Simulation summary

- Rh(acac)(CO)2 adsorbed on the (211) surface of Rh precovered by Al at 5.6 per nm², 1.78 nm² cell, acac: acetylacetonate: rev-vdW-DF2 (remark: it may split as it lands) shortest Rh-Rh bond length at the adsorbate/surface interface 2.70 Å, nearest-neighbour O_ads–Al_surf distance 1.90 Å, nearest-neighbour C_ads–Rh_surf distance 1.95 Å, longest Rh–C bond in the adsorbed species 2.26 Å, longest C-C bond length in the adsorbate 1.50 Å, longest C–O bond in the adsorbed species 1.40 Å